First-principles data

Crystal & Symmetry & System & Functional & Result \\
\hline
NiAs-type PtSb & P63/mmc & - & DFT (r2SCAN) & density of states within about 0.2 eV of the Fermi level 0.442 states/eV per atom; mean Fermi velocity 7.727 10⁵ m/s; shear modulus (Hill average) 33.69 GPa; Young's modulus (Hill average) 93.46 GPa; elastic constant C11 181.2 GPa; elastic constant C12 119.6 GPa \\
Al$_{3}$GaP$_{2}$Sb$_{2}$ & #38 & -3% uniaxial deformation along [001] & r2SCAN+D3(BJ) & mean electron effective mass 0.21 m_e \\
Co$_{4}$FeGa$_{2}$Mn & #166 & ordered R$\bar{3}$m structure with 100% unlike-atom pairs & r2SCAN+rVV10 & calculated band gap 0.00 eV \\
CuF$_{4}$Pt & #71 & -1.5% uniaxial deformation along [100] & hybrid DFT (HSE06) & density of states within about 0.2 eV of the Fermi level 0.154 states/eV per atom; spin polarisation near the Fermi level -74.59 % \\